DFT results

## 4H-SiC, Fe(i) center, 4H polytype, charge state +1, S = 3/2, approximately C_3v symmetry
DD-PBE0 on HSE06 geometries results
combined contribution of all carbon atoms to the net spin magnetisation: 0.32 electrons
combined contribution of all iron atoms to the net spin magnetisation: 2.50 electrons
combined contribution of all silicon atoms to the net spin magnetisation: 0.17 electrons